First-principles data

Crystal	Space group	Case	Theory	Result
monoclinic Co4Ni8Pt(001) surface	C2/m	10.2 Å thick film	PBEsol+DMFT	maximum PM-phase persistent d-shell moment 1.807 μ_B; largest instantaneous d-shell moment m_inst 1.945 μ_B
tetragonal Al4CoIr5(110) surface	P4/mmm	6.3 Å thick film	PBEsol+DMFT	maximum PM-phase persistent d-shell moment 1.698 μ_B; largest instantaneous d-shell moment m_inst 1.942 μ_B
cubic O4SiTi	F-43m	-	PBEsol+DMFT	maximum PM-phase persistent d-shell moment 0.051 μ_B; largest instantaneous d-shell moment m_inst 1.200 μ_B
rhombohedral C4NbTaTi2	R-3m	Ti_Ta⁰ center, 32-atom host supercell	PBEsol+DMFT	maximum PM-phase persistent d-shell moment 0.058 μ_B; largest instantaneous d-shell moment m_inst 1.648 μ_B
monoclinic Mn2Na3O6Sb	C2/m	Pb_Mn center, 1 out of 6	PBEsol+DMFT	maximum PM-phase persistent d-shell moment 4.864 μ_B; largest instantaneous d-shell moment m_inst 4.877 μ_B
rhombohedral Mg2NbO6Sc	R3	Cl_O center (site 1 of 2), 1 out of 24	PBEsol+DMFT	maximum PM-phase persistent d-shell moment 0.869 μ_B; largest instantaneous d-shell moment m_inst 1.513 μ_B
hexagonal AlCuNiZr	P-6m2	Ti_Zr center (8-fold site), 1 out of 8	PBEsol+DMFT	maximum PM-phase persistent d-shell moment 0.228 μ_B; largest instantaneous d-shell moment m_inst 1.647 μ_B
cubic Fe4RhTa	F-43m	-	PBEsol+DMFT	maximum PM-phase persistent d-shell moment 1.120 μ_B; largest instantaneous d-shell moment m_inst 2.049 μ_B
tetragonal Co2NiTa	P4/mmm	V_Ni⁰ center, 32-atom host supercell	PBEsol+DMFT	maximum PM-phase persistent d-shell moment 0.269 μ_B; largest instantaneous d-shell moment m_inst 1.439 μ_B
HfTiGe	I4/mmm	(001) surface, 7.4 Å film	PBEsol+DMFT	maximum PM-phase persistent d-shell moment 0.274 μ_B; largest instantaneous d-shell moment m_inst 1.640 μ_B; mass enhancement m*/m 1.150
cubic Pt7Sn	Fm-3m	Pd_Pt center (next to 12 Pt), 1 out of 28	PBEsol+DMFT	maximum PM-phase persistent d-shell moment 0.086 μ_B; largest instantaneous d-shell moment m_inst 0.789 μ_B
rhombohedral Nb2W5(0001) surface	R-3m	6.4 Å thick film	PBEsol+DMFT	maximum PM-phase persistent d-shell moment 0.000 μ_B; largest instantaneous d-shell moment m_inst 1.704 μ_B; mass enhancement m*/m 1.016